Simulation summary

According to r²SCAN+rVV10, a (010)-oriented surface of SnSiS₃ in P2₁/c (S-terminated, with Sn beneath, from the bulk band edges) has an ionisation energy of 5.87 eV.
According to hybrid DFT (HSE06), a (101)-oriented surface of Ca₄P₂O in I4/mmm (terminated by half a layer of CaO, with Ca beneath, from the bulk band edges) has an ionisation energy of 3.00 eV.